crystal & symmetry & system & method & ⟨ε$_⊥$⟩ [%] \\
\hline
K2NiF4-type dicalcium silicate & - & +2.4% strain applied along the [110] axis & r2SCAN meta-GGA & -0.405 \\
Si$_5$C$_3$ & I$\bar{4}$2m & +1.5% strain applied along the [001] axis & r2SCAN meta-GGA & -0.363 \\
sodium bismuth hafnium oxide NaBiHf$_2$O$_6$ & R3 & +1% strain applied along the [11$\bar{2}$0] axis & r2SCAN meta-GGA & -0.274 \\
Nb1 Ru6 Si4 W1 & I4/mmm, No. 139 & +0.5% uniaxial strain along [001] & DFT (PBEsol) & -0.153 \\
Pb$_5$S$_2$Se$_2$Te & R3m & +1% strain applied along the [0001] axis & HSE06 hybrid DFT & -0.323 \\
MgNbVO$_2$F$_8$ & Cm & +2.4% strain applied along the [100] axis & r2SCAN+D3(BJ) & -0.639 \\
Ti2NbSi2 & P4/mbm & -1.5% uniaxial strain along [110] & r2SCAN meta-GGA & 0.449 \\
Sn$_3$S$_2$Se$_4$ & P3m1 & +0.5% strain applied along the [0001] axis & r2SCAN+D3(BJ) & -0.038 \\
intermetallic CuAuSn & I4/mmm & +4.5% strain applied along the [110] axis & r2SCAN meta-GGA & -1.402 \\
NiCu2 & P-3m1 & +0.75% uniaxial strain along [11-20] & r2SCAN meta-GGA & -0.228 \\
rubidium indium oxide RbInO$_2$ & R$\bar{3}$m & +3% strain applied along the [0001] axis & r2SCAN meta-GGA & -0.485 \\
Ga$_4$P$_2$AsSb & P3m1 & -1% strain applied along the [1$\bar{1}$00] axis & r2SCAN meta-GGA & 0.233 \\
ScTaO4 & I-4m2 & -2.25% uniaxial strain along [001] & r2SCAN meta-GGA & 0.556 \\
ordered Ga$_{0.25}$Al$_{0.75}$N & P3m1 & +1.2% strain applied along the [0001] axis & r2SCAN meta-GGA & -0.221 \\
calcium magnesium phosphide CaMg$_2$P$_2$ & P$\bar{3}$m1 & -1.2% strain applied along the [0001] axis & r2SCAN meta-GGA & 0.212 \\
Al2AsSb & R3m & +0.5% uniaxial strain along [11-20] & r2SCAN meta-GGA & -0.119 \\
Mg2Pb2SnS5 & R3m & +1.2% uniaxial strain along [0001] & r2SCAN meta-GGA & -0.386 \\
ordered Mg$_{0.75}$Zn$_{0.25}$O & P3m1 & -2% strain applied along the [0001] axis & r2SCAN meta-GGA & 0.560 \\
TaWS$_3$Te & P3m1 & +2% strain applied along the [1$\bar{1}$00] axis & r2SCAN+D3(BJ) & -0.356 \\
tetragonal LaVO4 & I41/amd & +3% uniaxial strain along [001] & DFT (PBEsol) & -0.970 \\
silicon carbide & P$\bar{6}$m2 & -2% strain applied along the [0001] axis & r2SCAN+rVV10 & 0.007 \\
InGaP2 & P3m1 & -0.75% uniaxial strain along [1-100] & r2SCAN meta-GGA & 0.185 \\
intermetallic Pt$_2$AgAu$_5$ & I4/mmm & -1% strain applied along the [110] axis & r2SCAN meta-GGA & 0.461 \\
lithium beryllium phosphide LiBeP & P4/nmm & +0.75% strain applied along the [001] axis & DFT (PBEsol) & -0.095 \\